We ran GGA-PBE on tetragonal RbCuVN2 (space group #115) and found that its average DOS within approximately ±0.2 eV of the Fermi level is 0.361 states/eV per atom, its spin polarization P close to the Fermi level is 73.87 % and its largest local magnetic moment (spin contribution) is 0.968 μB.